Computed values

1. monoclinic hafnium dioxide in P2_1/c, No. 14, Zr replacing Hf neighboring Ti replacing Hf (Zr_Hf–Ti_Hf), charge -2, spin 1, about C1 symmetry, nucleus: Zr with 7 O at 1.96 to 2.31 Å, part of the defect, 3.91 Å from the atom with the most spin: r2SCAN on HSE06 geometries Voronoi spin population of the atom 0.034 electrons